atomic Cl adsorbed on Cu(100), with half a layer of Cl in fourfold hollows (c(2×2)), coverage of 0.99 nm⁻² / rev-vdW-DF2 (remark: not checked against measurements) / E<sub>ad</sub> (negative values indicate attraction to the surface) -1.82 eV / adsorption energy with respect to 1/2 Cl<sub>2</sub>(g) -0.40 eV
H<sub>2</sub>O adsorbed on amorphous SiO<sub>2</sub> functionalized with Si-CH<sub>3</sub> groups at 4.1 per nm², associative (non-dissociative) adsorption at 0.69 nm⁻² / rev-vdW-DF2//r²SCAN+rVV10 (remark: not checked against measurements; one small patch, and a learned potential made the glass) / E<sub>ad</sub> (negative values indicate attraction to the surface) -0.39 eV
AlMe2Cl adsorbed on GaN(0001), with NH2 on three in four of the top Ga atoms and NH3 on the rest, coverage 0.95 per nm², intact / rev-vdW-DF2//r²SCAN+rVV10 (remark: not checked against measurements; the slab has an unscreened polarization field; counts from the monomer, though the vapour can be largely dimers) / E<sub>ad</sub> (negative values indicate attraction to the surface) -1.15 eV
CO<sub>2</sub> on chlorine-terminated monoclinic HfO<sub>2</sub>(-111) with terminal and bridging Cl densities of 2.3 and 6.9 per nm², associative (non-dissociative) adsorption at 0.76 nm⁻² / rev-vdW-DF2//r²SCAN+rVV10 (remark: not checked against measurements) / E<sub>ad</sub> (negative values indicate attraction to the surface) -0.19 eV